* MoIr2 (Cmcm): MS-B86bl electronic density of states near the Fermi level (within about 0.2 eV) 0.643 states/eV per atom
* Sc2Zr3C4 (C2/m), (001) surface, 14.1 Å film: r2SCAN+SOC electronic density of states near the Fermi level (within about 0.2 eV) 0.454 states/eV per atom
* Ba3Ga4Si2 (C2/m), (110) surface, 4.0 Å film: r2SCAN (remark: doubtful: the average over energy may be far from the value at the Fermi level itself, and can even change the other way) electronic density of states near the Fermi level (within about 0.2 eV) 0.592 states/eV per atom
* Ti2VMo2 (R-3m), (0001) surface, 4.5-Å-thick slab: GAM electronic density of states near the Fermi level (within about 0.2 eV) 1.133 states/eV per atom
* HfPt7 (I4/mmm), (100) surface, 5.9-Å-thick slab: HSE06 electronic density of states near the Fermi level (within about 0.2 eV) 0.651 states/eV per atom
* ZrTaC (C2/m), (110) surface, 12.1 Å film: r2SCAN+SOC electronic density of states near the Fermi level (within about 0.2 eV) 0.662 states/eV per atom
* Ta3Mo (Fm-3m), (110) surface, 4.6-Å-thick slab: r2SCAN electronic density of states near the Fermi level (within about 0.2 eV) 1.339 states/eV per atom
* TiAu2Al, film, in (110) orientation,, ca. 9 Å thick, outermost aluminum exchanged for thallium: PBEsol electronic density of states near the Fermi level (within about 0.2 eV) 0.715 states/eV per atom